{"compound": "reduced-density amorphous InGaZnO4 (ρ = 5.24 g cm⁻³)", "system": "O atom (bonded to 1 In, 1 Ga and 2 Zn; 3.61 Å from the defect) at interstitial H (charge -1; as a hydroxyl; nearest metals Ga at 2.5 Å, Ga at 2.7 Å, In at 2.7 Å, Ga at 3.3 Å and Zn at 3.3 Å)", "method": "LAK on r²SCAN geometries", "remark": "such values missed their lab check; a learned potential made the glass; metals trap two of the electrons, and in HSE06 such forms are almost never as stable as charge +1; includes a lasting rearrangement of the glass", "¹⁷O quadrupole coupling C_Q (eQV_zz/h) [MHz]": 2.31}